We ran MS1 on ordered InSe0.75S0.25 (No. 160) (-1% (0001) biaxial strain) and found that its theoretical band-gap energy is 1.05 eV.

We ran WC on Ca5NbO6 (No. 12) (remark: doubtful: a missing or small moment may come from starting with too little spin, or none) and found that its theoretical band-gap energy is 0.00 eV.

When K2SnHfTe4 (P2/m) is calculated with r2SCAN, the theoretical band-gap energy is 0.15 eV.

When Mg2V4CN (P-3m1) is calculated with HSE12s, the theoretical band-gap energy is 0.00 eV.

We ran r2SCAN on Rb4HClBr2 (No. 10) and found that its theoretical band-gap energy is 4.02 eV.

When Ga3B2P5 (No. 160) is calculated with HSE06, the theoretical band-gap energy is 1.34 eV.

When CaF2 (No. 225) (+2% [110] uniaxial strain, lateral dimensions fixed) is calculated with HSE06, the theoretical band-gap energy is 9.28 eV. Experimentally, unstrained CaF2 (Fm-3m) has a band gap of 12.0 eV (298 K).

When Sr2Ag2Al (No. 71) is calculated with HSE06, the theoretical band-gap energy is 0.00 eV.

We ran DD-r2SCANH on CsRb2Ir3S6 (No. 8) and found that its theoretical band-gap energy is 2.44 eV.

When KRbMg3GeP4 (P2) (+2.4% uniaxial strain along [001]) is calculated with optB88-vdW, the theoretical band-gap energy is 0.92 eV.

We ran PBEsol on Ti3C2V (No. 194) and found that its theoretical band-gap energy is 0.00 eV.

When Ba2Zn2SiGa (No. 187) is calculated with r2SCAN, the theoretical band-gap energy is 0.00 eV.

We ran DD-RSH-CAM on MgCdZn2S4 (No. 8) and found that its theoretical band-gap energy is 3.82 eV.

We ran rev-vdW-DF2 on Ti2Ga3N5 (No. 44) and found that its theoretical band-gap energy is 0.00 eV.

When Ba2BN2I (R-3m) is calculated with r2SCAN, the theoretical band-gap energy is 2.72 eV.

When GaAl2PAs2 (I-4m2) (+1% uniaxial strain along [001]) is calculated with HSE06, the theoretical band-gap energy is 2.05 eV.

When BaGeAs2O8 (No. 12) (-1% (001) biaxial strain) is calculated with HSE06, the theoretical band-gap energy is 5.23 eV.

When Mg2ScTaO6 (No. 146) (-0.75% (0001) biaxial strain) is calculated with LMBJ, the theoretical band-gap energy is 5.83 eV.

We ran HISS on RuCo2Ga (Fm-3m) and found that its theoretical band-gap energy is 0.00 eV.

We ran DD-r2SCANH on BaSrCl2Br2 (P4mm) and found that its theoretical band-gap energy is 6.92 eV.

We ran mBEEF on Ni2Cu (P-3m1) and found that its theoretical band-gap energy is 0.00 eV.

When MnFe2Al3 (No. 65) is calculated with HISS, the theoretical band-gap energy is 0.00 eV.

When Sn5GeSi3C (Cm) is calculated with rVV10, the theoretical band-gap energy is 0.00 eV.

We ran HSEsol on Pt3Mg2Cu (No. 164) and found that its theoretical band-gap energy is 0.00 eV.